Simulation summary

O9Sr3Y4 in R32, No. 155
functional: DFT (r2SCAN)
crystal density: 4.91 g cm⁻³
E_compound − E_competing phases: 80 meV/atom
cohesion energy: 6.43 eV atom⁻¹

Ag2CdSSnTe3 in Cm, No. 8
functional: r2SCAN+rVV10
crystal density: 5.83 g cm⁻³
E_compound − E_competing phases: 53 meV/atom
cohesion energy: 2.98 eV atom⁻¹